DFT results

Formula & Space group & System & Theory & Remark & Electron affinity [eV] & expt. \\
\hline
As4Ga5P(11-20) surface & R3m & 7.9 Å film & DFT (PBEsol) & - & 4.09 & - \\
PbBrI & P3m1 & sheet, 2 layers & DFT-LDA & doubtful & 4.07 & - \\
strontium calcium hydride (SrCaH4) & - & (010) thin film, about 14 Å thick (on the ordered crystal's own axes), with Cl for the outermost H & hybrid DFT (HSE06) & - & 1.88 & - \\
AgInS2 (silver indium disulfide) & Pna21 & (010) slab, 4.1 Å film & HSE06@PBE & - & 3.71 & - \\
Ca2NH (dicalcium nitride hydride) & P-3m1 & (11-20) slab, 5.3 Å film & DFT (PBE) & - & 1.87 & - \\
sinoite (disilicon dinitride oxide) & - & (010) slab, 5.5 Å film & DFT (r2SCAN) & - & 3.50 & - \\
Bi2GeTe4 & - & 2D form, under +1% of biaxial strain in its plane & DFT (r2SCAN) & doubtful & 4.84 & - \\
BiSbTe3 & P2/m & 2D form, 1 layer & PBE+D3(BJ) & - & 4.24 & - \\
tantalum vanadium oxide (TaVO5) & Pmn21 & (100) slab, 5.6 Å film & revPBE & - & 4.49 & - \\
YNbO4 (yttrium orthoniobate) & P2/c & (001) slab, 5.3 Å film & WC & - & 3.16 & - \\
CaC2-type barium dioxide(001) surface & - & 16.9 Å film & DFT (PBEsol) & - & 2.33 & - \\
Ga2NAs & P3m1 & (11-20) surface, 3.6 Å film & RPBE & - & 3.11 & - \\
C2GeSi3(100) surface & Imm2 & 9.6 Å film & DFT (PBE) & - & 4.64 & - \\
GeSc2SeTe3(100) surface & Imm2 & 5.7 Å film & PW91 & - & 4.13 & - \\
scandium aluminum nitride (Sc4AlN5) & I4/mmm & (110) slab, 4.5 Å film & DFT-LDA & - & 2.94 & - \\
scandium indium nitride (ScInN2) & P4/mmm & (110) slab, 4.6 Å film & DFT (PBE) & - & 3.71 & - \\
GeSb2Se2Te2 & R3m & sheet, 1 layer & PW91 & doubtful & 5.14 & - \\
Ge (germanium) & - & (001) slab, 4.3 Å film, hydrogen-capped & DFT (PBEsol) & - & 3.25 & - \\
zinc-blende InSb & F-43m & (110) surface, 4.6 Å film & DFT-LDA & - & 3.97 & electron affinity = 4.59 eV (single crystal, (110) face, photoelectric threshold minus gap) \\
gallium aluminum phosphide (Ga2AlP3) & Imm2 & (100) slab, 3.9 Å film & DFT (PBE) & - & 3.63 & - \\
Sc2OSSe & P63mc & (11-20) surface, 3.6 Å film & DFT-LDA & - & 4.22 & - \\
SiSn(010) surface & Amm2 & 16.9 Å film, hydrogen-capped & DFT (PBEsol) & - & 3.73 & - \\
tin germanide (SnGe) & P63mc & (10-10) slab, 3.7 Å film, hydrogen-capped & DFT-LDA & - & 3.73 & - \\
α-cristobalite silicon(IV) oxide(001) surface & - & 7.1 Å film & DFT (r2SCAN) & - & 4.12 & SiO2 (amorphous): electron affinity = 0.9 eV (298 K) \\
Cs2SnI6 (dicesium tin hexaiodide) & Fm-3m & (111) slab, 13.9 Å film & DFT (r2SCAN) & - & 5.27 & - \\
rutile germanium(IV) oxide(101) surface & - & 12.1 Å film & HSE06@PBE & - & 5.01 & - \\
Ga2AlAs3 & Imm2 & (010) surface, 18.3 Å film & r²SCAN+D3(BJ) & - & 4.12 & - \\
GeSi2Sn(11-20) surface & P3m1 & 8.1 Å film, hydrogen-capped & DFT (PBEsol) & - & 3.36 & - \\
lithium silver chloride (LiAgCl2) & R3m & (11-20) slab, 6.0 Å film & hybrid DFT (HSE06) & - & 3.08 & - \\
BiGeSbTe4 & R3m & 2D form, 1 layer & DFT (r2SCAN) & doubtful & 4.75 & - \\
InBP2 & R3m & (11-20) surface, 7.4 Å film & DFT (PBE) & - & 4.40 & - \\
Al5PAs4 & R3m & (11-20) surface, 8.0 Å film & PBE+D3(BJ) & - & 4.29 & - \\